First-principles data

stishovite (SiO2) (P42/mnm) / r²SCAN (remark: doubtful: it includes the strain energy of another functional's geometry) / heat of formation -2.80 eV atom⁻¹ [expt.: formation enthalpy = -874.4 kJ/mol (stishovite, 298 K)]
TeI, sheet / PBEsol+D3 / VBM depth below vacuum 5.38 eV
ordered Sb2Se0.5Te2.5, neutral Se on the Sb site (SeSb) (next to 1 Se and 5 Te) in a sheet, 20-atom cell / r²SCAN / work function Φ 5.11 eV
MgHgZnTe3 (P3m1), neutral Hg on the Zn site (HgZn), 24-atom cell, from the pure elements / r²SCAN+rVV10+SOC (remark: doubtful: it includes the strain energy of another functional's geometry) / energy of formation 0.58 eV
BaSi6N8O (Cm), Al dopant on a Si site (AlSi) (next to 3 N and 1 O), 1 in 12 / r²SCAN / theoretical largest energy gap near the Fermi level 4.508 eV / theoretical electronic gap between occupied and empty levels 0.000 eV
LuZrPtAu3 (Cm) / SevenNet-l3i5 (machine-learned potential) (remark: doubtful: the cell and its end members may not have kept one structure) / formation energy referenced to the C2/m phases of LuZrAu4 and LuZrPt4 -35.62 meV per atom
ordered In0.5Ga0.5S (R3m) / HSE06@PBE / theoretical direct gap Eg,dir 1.638 eV
B20 CoSi (P213), Al substituting for Si, 12.5% Al / PBEsol / a 4.418 Å / average distance from the dopant site to its 13 nearest neighbors 2.553 Å / lattice volume change on a per-atom basis 1.311 %
antimony(III) telluride (R-3m), isolated sheet, 2 layers / LDA / hole effective mass (harmonic mean over directions) 0.117 m_0
InGa2As3(100) slab (Imm2), 10.2 Å film / r²SCAN+D3(BJ)-ATM / theoretical direct gap Eg,dir 1.291 eV
tetragonal rutile stannic oxide(110) slab, 6.8 Å film / r²SCAN / VBM depth below vacuum 8.10 eV [expt.: SnO2 (P42/mnm): ionisation energy = 7.9 eV]
α-potassium tetrahydroborate(001) slab (F-43m), 10.0 Å film / PBE / slab thickness between the outermost nuclei 8.206 Å / shortest nearest-neighbor distance 1.229 Å
TiCrO4(100) slab (Pmn21), 8.7 Å film / PBEsol / nearest-neighbor distance averaged over all atoms 1.784 Å / slab thickness between the outermost nuclei 7.965 Å / shortest nearest-neighbor distance 1.662 Å
ordered Sn0.125Ge0.875 (Pmm2), neutral Sn on the Ge site (SnGe) (site 1 of 7), 32-atom cell, Sn-rich / PBE / energy of formation 0.26 eV
ordered Hf0.5Zr0.5O2(100) slab (I-4m2), 8.0 Å film / HSE06@PBE / theoretical energy band gap 5.86 eV
BiSbSTe2, isolated sheet / PBE (remark: doubtful) / EA 4.26 eV
C54 titanium disilicide (Fddd), W dopant on a Ti site (WTi), 1 in 12 / LDA / density of electronic states g(E) within roughly 0.4 eV on either side of the Fermi level 0.327 states/eV per atom
PbHgTe2 (R3m), isolated sheet, 1 layer / SCAN / hole effective mass (harmonic mean over directions) 0.071 m_0
W2MoS3Se3 (Cm) / PBE+D3(BJ) / a 16.72 Å / cell parameter along the b axis 3.219 Å / unit cell dimension c 6.508 Å / ρ 7.872 g/cc / nearest-neighbor distance averaged over all atoms 2.447 Å / conventional-cell β 106.4 deg
La3Sc (Imm2), (100) surface, 5.4 Å film / PBEsol / nearest-neighbor distance averaged over all atoms 3.305 Å / slab thickness between the outermost nuclei 3.681 Å / shortest nearest-neighbor distance 3.119 Å
BiSbSeTe2 (C2/m), isolated sheet, 2 layers / PBE+D3(BJ) / VBM depth below vacuum 4.91 eV
Janus SnSSe (P3m1), isolated sheet, 1 layer / PBEsol+D3 (remark: doubtful) / EA 5.74 eV
ordered NbS0.75Se0.5Te0.75 (Pm) / rev-vdW-DF2 / heat of formation -0.82 eV atom⁻¹
ordered Al0.25Ga0.75Sb (P-43m) / PBE / mean atomic volume 30.1 Å³/atom
MnP-type NiSi (Pnma), (100) surface, 10.2 Å film / RPBE / E_surf 2.02 J/m^2
PtSeTe(11-20) slab (P3m1), 5.9 Å film / PBE / density of electronic states g(E) within roughly 0.2 eV on either side of the Fermi level 0.335 states/eV per atom
nickel thiophosphate (C2/m), isolated sheet, 2 layers / r²SCAN+rVV10 (remark: not the ground state) / EA 4.94 eV
In3Ga5N8 (P3m1), neutral Ga vacancy (site 1 of 5), 48-atom cell / r²SCAN / total spin magnetic moment of the cell 2.999 Bohr magnetons / largest on-site spin moment 0.534 Bohr magnetons
ScGaO3 (R3c) / PBE / ρ 4.902 g/cc / nearest-neighbor distance averaged over all atoms 1.980 Å / a 5.229 Å / unit cell dimension c 13.96 Å / mean interatomic distance between scandium and its 6 nearest neighbouring atoms 2.134 Å / mean interatomic distance between gallium and its 6 nearest neighbouring atoms 2.053 Å
Al3P2As (Imm2) / WC (remark: doubtful: it includes the strain energy of another functional's geometry) / heat of formation -0.55 eV atom⁻¹
Hf3MoN4 (Pmn21), Nb dopant on a Hf site (NbHf) (site 1 of 3), 8.33% Nb / PBE / density of electronic states g(E) within roughly 0.4 eV on either side of the Fermi level 0.363 states/eV per atom
TiGe2O6(001) slab (C2), 5.8 Å film / HSEsol / VBM depth below vacuum 8.36 eV